First-principles data

With HSE06, we obtain for ZrCu₂SiGe (Cmcm) a density of states within about 0.4 eV of the Fermi energy of 0.228 states/eV per atom, a Hill-averaged shear modulus GH of 56.38 GPa, a Young's modulus E in the Hill approximation of 149.0 GPa, a highest Gamma-point phonon wavenumber of the calculated cell of 445.9 1/cm, an E_mix (ref. ZrCu₂Si₂ and ZrCu₂Ge₂, both I4/mmm) of 5.558 meV atom⁻¹ and a VRH Poisson's ratio of 0.321.

Calculations on Ag₁₀InSn (C2/m) with TM yield a density of states within about 0.4 eV of the Fermi energy of 0.280 states/eV per atom.

With WC, we obtain for AuNi2In (F222) a density of states within about 0.4 eV of the Fermi energy of 0.847 states/eV per atom.

With HSE06, we obtain for Ca3YLu2Rh6 (Cmmm) a density of states within about 0.4 eV of the Fermi energy of 0.268 states/eV per atom.